Simulation summary

compound  system  theory  remark  Arrhenius activation energy of the reaction from the adsorbed state at 250 °C [eV]  decadic logarithm of the rate coefficient in s⁻¹ for reaction out of the adsorbed state at 250 °C  log10 of the reverse rate constant in s⁻¹ at 250 °C  log10 of the probability of reaction per gas-surface collision at 250 °C
methylated amorphous SiO₂ with 2.8 Si-CH₃/nm² and 1.4 OH/nm² (model of SiOCH)  reaction O-H* + Ni(dmap)2 → O-Ni(dmap)* + Hdmap (Ni(dmap)2 = bis(1-dimethylamino-2-propoxo)nickel), 10 Pa gas pressure, 1.45 nm² cell  transition-state theory on ωB97M-V//r2SCAN+rVV10  r2SCAN+rVV10 missed its lab check on sticking probabilities; a lower path may exist; a spin crossing wasn't calculated; one patch of a glass that a learned potential made; the slab may have a lower form  0.25  11.6  9.9  0.0